First-principles data

## surface reaction (CH3)2NNH2_ads → CH3N(CH2)NH2_ads + H_ads on Ru(0001) with 2.9 × 10¹⁴ cm⁻² of preadsorbed PF3, surface cell area 1.02 nm²
harmonic transition-state theory on optB88-vdW//rev-vdW-DF2 results
remark: the same calculation in rev-vdW-DF2 missed its lab check on clean surfaces' barriers; any barrier to entering the layer is left out; may be too fast, as any rise to the separated fragments isn't counted
log10(reaction probability per collision from the gas) at 300 °C, site blocking by the layer ignored: 0.0

## reaction Rh(Me-amd)(CO)2* → Rh(CO)2* + Me-amd* on Rh(111) precovered with 10.2 H per nm², 1.57 nm² cell, Me-amd: N,N'-dimethylacetamidinate
harmonic transition-state theory on rev-vdW-DF2 results
remark: this method missed its lab check on clean surfaces' barriers; the barrier may be far too high, as the path may not begin at the reactant's lowest pose; DFT didn't follow the whole path; may be too fast, as any rise to the separated fragments isn't counted
log10(reaction probability per collision from the gas) at 300 °C, site blocking by the layer ignored: 0.0